DFT results

We ran GFN1-xTB (tight binding) on AlB5N3P3 [#8] (-2.4% biaxial strain in the (001) plane, other dimensions held) and found that its computed Eg^dir is 0.976 eV.
We ran MACE-MPA-0 (machine-learned potential) on Nb2ZrMoO8 [#25] (-3% uniaxial strain along [010]) and found that its strain energy per atom is 5.330 meV/atom and its uniaxial normal stress (compression negative) is -5.007 GPa.
We ran DFT-LDA on TaVS5 [#107] (remark: doubtful: it includes the strain energy of another functional's geometry) and found that its heat of formation is -0.46 eV atom⁻¹.
We ran GGA-PBE on TiTaO4 [#31] (-2% biaxial strain in the (100) plane) and found that its average DOS within approximately ±0.4 eV of the Fermi level is 0.480 states/eV per atom, its spin polarisation near the Fermi level is 40.82 %, its largest on-site spin moment is 0.463 μB, its strain energy per atom is 10.01 meV/atom and its average in-plane stress (tensile positive) is -6.886 GPa.
We ran GGA-PBEsol on Ru3Co [#187] (-2% biaxial strain in the (0001) plane) (remark: doubtful) and found that its d_min(Co–first shell) is 2.522 Å and its out-of-plane strain normal to (0001) is 0.619 %.
We ran r2SCAN+D3(BJ)-ATM+SOC on cubic NaTaO3 [Pm-3m] (at 8 GPa) and found that its conduction-band effective mass is 0.41 mₑ.
When GaSc5N6 [#38] is calculated with GGA-PBEsol, the hole effective mass mh* harmonically averaged over directions is 0.363 mₑ.
When Ti2PtPdSi4 [Pm] is calculated with GGA-PBE, the atomic volume is 15.0 Å³/atom.